Computed values

r2SCAN+rVV10 gives GeICl [Pnma, #62] a ΔEf of -0.62 eV/atom.

vdW-DF-cx predicts that FeOCl-type ZrNI has a ΔEf of -1.51 eV/atom.

r2SCAN+rVV10 gives ThP2 [Pnma, #62] a ΔEf of -1.25 eV/atom.

r2SCAN gives Nb2BN [Cmcm] a ΔEf of -1.06 eV/atom.

r2SCAN gives Li3IrAl2 [P-3m1, #164] a ΔEf of -0.50 eV/atom.

PBE predicts that ZrBe2Ge2 [I4/mmm, #139] has a ΔEf of -0.10 eV/atom.

HSE06 gives Zn2AlSbSe2 [Imm2, #44] a ΔEf of -0.66 eV/atom.

r2SCAN predicts that Li2TmTl5 [P4/mmm, #123] has a ΔEf of -0.21 eV/atom.